First-principles data

[BLYP] (0001)-oriented C40 VSi₂ surface, slab thickness = 12.6 Å: density of states within about 0.2 eV of the Fermi level = 0.601 states/eV per atom, spin polarisation near the Fermi level = -6.49 %, largest spin moment on one atom = 1.115 μB
[r²SCAN] CoNiB in Ima2, (010) surface, 4.9 Å film (remark: doubtful: it includes the strain energy of another functional's geometry): surface energy = 2.93 J/m²
[PBE] (010)-oriented Ti₂HfSi₃C₆ surface in Cm, no. 8, slab thickness = 14.5 Å: mean distance to the nearest neighbour = 1.927 Å, distance between the film's outermost nuclei = 13.27 Å, shortest distance between two atoms = 1.811 Å
[PBEsol] MoRu in P-6m2, (11-20) surface, 6.9 Å film: work function = 4.22 eV
[r²SCAN] cubic CoSe2 in Pa-3, Cl substituting for Se, 12.5% Cl: density of states within about 0.4 eV of the Fermi level = 0.387 states/eV per atom, spin polarisation near the Fermi level = 57.93 %, net spin moment of the cell = 3.153 μB, largest spin moment on one atom = 0.993 μB
[PBEsol] Sc₃In₄GaBAl₃N₁₂ in P3, no. 143: bulk modulus = 165 GPa
[optB88-vdW] rock-salt YSb in Fm-3m, (110) surface, 10.8 Å film: surface energy = 1.26 J/m²
[r²SCAN] TaHfC₂ in R3̄m, no. 166, neutral vacancy on the tantalum sublattice, pure-element reservoirs, 32-atom supercell: formation energy = 5.60 eV